Computed values

formula  symmetry  case  theory  remark  isotropic ²⁹Si hyperfine coupling a [MHz]  axial ²⁹Si hyperfine coupling b (A∥ = a + 2b) [MHz]
4H-SiC  No. 186  complex of a vanadium dopant on a Si site and interstitial C, 4H polytype, charge +1, spin 1, on the quasi-cubic site of Si, about C3v symmetry, nucleus: Si with 4 C at 1.85 to 1.96 Å and 1 V at 2.58 Å, 2.58 Å from the atom with the most spin, mean of 3 alike  DD-PBE0 on HSE06 geometries  the ground state is unsure; the isotropic part lacks core polarization  -10.5  -1.56